First-principles data

According to r²SCAN+rVV10 with HSE06 band edges, Pm-3m NiAl(111) on Pa-3 SrN2O6(111) (remark: this method failed a lab check: a barrier's change between two metals on one substrate) has a Φ<sub>Bn</sub> of 1.51 eV and a Φ<sub>Bp</sub> of 4.27 eV.

At the r2SCAN level, HfIr3 on ZnS(001) shows an interface energy per unit area of 1.12 J m-2.

According to r²SCAN+rVV10, the Pbcn Mo<sub>2</sub>C(010)/P6<sub>3</sub>22 BaAl<sub>2</sub>O<sub>4</sub>(0001) interface (remark: this method failed a lab check: work of separation) has a separation work of 2.12 J m-2.

At the r²SCAN+rVV10 with HSE06 band edges level, Pmn21 Cu2ZnSiS4(110) on Pnma SnSe(100) shows a valence band discontinuity ΔE<sub>v</sub> (positive if higher in Cu<sub>2</sub>ZnSiS<sub>4</sub>) of -0.32 eV and a conduction band discontinuity ΔE<sub>c</sub> (positive if higher in Cu<sub>2</sub>ZnSiS<sub>4</sub>) of 1.40 eV.

According to r²SCAN+rVV10, Fm-3m Au(111) on P63/mmc Zr(0001) has a separation work of 3.67 J m-2, a shortest interfacial contact distance of 2.73 angstrom and a Φ(Au) − Φ(Zr) of 0.86 eV.

At the r²SCAN+rVV10 level, monolayer SnS on Au(111) shows a work of adhesion W<sub>adh</sub> for rigid separation of 0.908 J m-2, an out-of-plane spacing between the 2D layer and the electrode of 2.673 angstrom, a contact work function of 5.258 eV and an E<sub>vac</sub>(with sheet) − E<sub>vac</sub>(without sheet) of -0.921 eV.

At the r²SCAN+rVV10 with HSE06 band edges level, a Pbam Ca<sub>2</sub>SnO<sub>4</sub>(010)/C2/c Nb<sub>2</sub>O<sub>5</sub>(100) junction shows a valence band discontinuity ΔE<sub>v</sub> (positive if higher in Ca<sub>2</sub>SnO<sub>4</sub>) of 0.07 eV and a conduction band discontinuity ΔE<sub>c</sub> (positive if higher in Ca<sub>2</sub>SnO<sub>4</sub>) of 0.44 eV.

At the r²SCAN+rVV10 level, Pd(001) deposited on PtCoO<sub>2</sub>(01−12) (delafossite type) shows an ideal work of separation (W<sub>sep</sub>) of 2.36 J m-2, a work of adhesion (limited to the metal's work of cohesion) of 2.36 J m-2, a θ<sub>c</sub> of 83 deg and a vertical distance across the interface of 1.83 angstrom.

According to r²SCAN+rVV10, the Fm-3m CaF<sub>2</sub>(110)/Pm-3m FeCo(110) interface (remark: this method missed its lab check) has a bulk static ε<sub>r</sub> of the film material along the surface normal of 7.05 and an optical dielectric constant of the film's bulk crystal along the film normal of 2.20.

According to r2SCAN, Cu3Se2 on AlGaAs2(001) has an interface energy per unit area of 0.22 J m-2.

According to r²SCAN with HSE06 band edges, the Nb<sub>3</sub>Ni/amorphous HfSiO<sub>4</sub> interface (remark: a learned potential made the glass; doubtful) has a Φ<sub>Bp</sub> of 4.584 eV.

At the r2SCAN level, As in place of Si at the interface of NiSi2(111) on Si(111), type A (1.95×10¹⁴ per cm²) (remark: the Fermi level reaches a band edge; an idealized interface; this method failed its lab check) shows a Schottky barrier height for electrons of 0.03 eV and a p-type Schottky barrier height of 0.75 eV.

According to r2SCAN, Zn in place of Ga at the interface of Pd(001) on GaAs(001) (1.56×10¹⁴ per cm²) (remark: an idealized interface; this method failed its lab check on Si and Ge) has a Schottky barrier height for electrons of 0.85 eV and a p-type Schottky barrier height of 0.11 eV.

According to r²SCAN+rVV10, the Pnma La<sub>2</sub>TiO<sub>5</sub>(001)/F-43m InSb(110) interface has a separation work of 0.70 J m-2, a shortest interfacial contact distance of 2.03 angstrom and an interface dipole (ID) of -1.41 eV.

At the r²SCAN+rVV10 level, the F-43m BeSe(110)/6H SiC(10-10) interface shows a shortest interfacial contact distance of 1.74 angstrom.

According to r²SCAN+rVV10, a WSTe/HfSe<sub>2</sub> heterobilayer (remark: unreliable, as it has next to no gap) has an interface binding energy of 16.37 meV Å⁻², a d<sub>interlayer</sub> of 3.681 angstrom and an interfacial dipole shift of -0.467 eV.

According to r²SCAN+rVV10, F-43m BP(111)B on Fm-3m CaF2(111) has a separation work of 0.39 J m-2, a shortest interfacial contact distance of 1.49 angstrom and an interface dipole (ID) of 2.04 eV.

At the r²SCAN with HSE06 band edges level, crystalline HfTaC2 on amorphous HfSiO4 (remark: a learned potential made the glass; doubtful) shows a Φ<sub>Bp</sub> of 4.495 eV.

According to HSE06, a F-43m AlSb(110)/I-42d CuInTe<sub>2</sub>(110) junction has a valence band discontinuity ΔE<sub>v</sub> (positive if higher in AlSb) of -0.03 eV.

At the r²SCAN+rVV10 with HSE06 band edges level, Pm-3m NiAl(110)/Imma NiFe<sub>2</sub>O<sub>4</sub>(100) [spinel (110)] (remark: this method failed a lab check: a barrier's change between two metals on one substrate) shows a Φ<sub>Bn</sub> of 1.04 eV and a Φ<sub>Bp</sub> of 1.48 eV.

According to r²SCAN with HSE06 band edges, the crystalline HfWN<sub>2</sub>/amorphous Al<sub>2</sub>O<sub>3</sub> interface, interfacial oxygen 4.5 nm⁻² (remark: a learned potential made the glass; doubtful) has a Φ<sub>Bp</sub> of 3.599 eV.

At the r²SCAN+rVV10 level, Pm-3m PrCd(100) on P4/nmm SrTiN2(001) shows a shortest interfacial contact distance of 2.48 angstrom and an interface dipole (ID) of 1.74 eV.

At the r²SCAN+rVV10 with HSE06 band edges level, Ta(110) deposited on GeO<sub>2</sub>(101) (rutile structure) shows a Φ<sub>Bn</sub> of 0.97 eV.

At the r²SCAN with HSE06 band edges level, ZnO(10-10) with an OsB<sub>2</sub> overlayer (remark: this method failed its lab check) shows a Φ<sub>Bn</sub> of -0.14 eV and a Φ<sub>Bp</sub> of 2.64 eV.

According to r²SCAN+rVV10 with HSE06 band edges, Cmcm TaB(111)/R-3c LaAlO<sub>3</sub>(10-14) (remark: this method failed a lab check: a barrier's change between two metals on one substrate) has a Φ<sub>Bn</sub> of 1.23 eV and a Φ<sub>Bp</sub> of 4.01 eV.

At the r²SCAN+rVV10 with HSE06 band edges level, a P-3m1 CaI<sub>2</sub>(0001)/P-3m1 La<sub>2</sub>O<sub>3</sub>(0001) junction shows a valence band discontinuity ΔE<sub>v</sub> (positive if higher in CaI<sub>2</sub>) of -0.61 eV and a conduction band discontinuity ΔE<sub>c</sub> (positive if higher in CaI<sub>2</sub>) of -1.61 eV.

At the r²SCAN+rVV10 with HSE06 band edges level, a P31c Si<sub>3</sub>N<sub>4</sub>(10-10)/P6<sub>3</sub>/mmc WS<sub>2</sub>(0001) junction shows a valence band discontinuity ΔE<sub>v</sub> (positive if higher in Si<sub>3</sub>N<sub>4</sub>) of -0.16 eV and a conduction band discontinuity ΔE<sub>c</sub> (positive if higher in Si<sub>3</sub>N<sub>4</sub>) of 4.48 eV.

According to r²SCAN+rVV10, the Pm-3m BaZrO<sub>3</sub>(100)/Pnma MoO<sub>3</sub>(100) interface has a separation work of 0.47 J m-2, a shortest interfacial contact distance of 2.44 angstrom and an interface dipole (ID) of -1.05 eV.

At the r²SCAN+rVV10 level, W(110) deposited on Sr<sub>2</sub>TiO<sub>4</sub>(001) (K2NiF4 type) (remark: the interface didn't stay intact) shows a vertical distance across the interface of 2.29 angstrom.

At the a dielectric-dependent hybrid+SOC level, β-Ga<sub>2</sub>O<sub>3</sub>/β-Al<sub>0.5</sub>In<sub>0.25</sub>Ga<sub>1.25</sub>O<sub>3</sub>, strained to β-Al<sub>0.5</sub>Ga<sub>1.5</sub>O<sub>3</sub> (001) shows a conduction band discontinuity ΔE<sub>c</sub> (positive if higher in β-Al<sub>0.5</sub>In<sub>0.25</sub>Ga<sub>1.25</sub>O<sub>3</sub>) of 0.156 eV, a theoretical band gap E<sub>g</sub> of β-Ga<sub>2</sub>O<sub>3</sub> of 5.150 eV and a theoretical band gap E<sub>g</sub> of β-Al<sub>0.5</sub>In<sub>0.25</sub>Ga<sub>1.25</sub>O<sub>3</sub> of 5.241 eV.

At the r²SCAN+rVV10 level, the P6<sub>3</sub>/mmc Co(10-10)/R-3m KYS<sub>2</sub>(10-11) interface (remark: this method failed a lab check: work of separation) shows a separation work of 1.10 J m-2.

At the r2SCAN level, 3C-SiC(110) with a ScAg<sub>4</sub> overlayer shows an interface energy per unit area of 1.85 J m-2.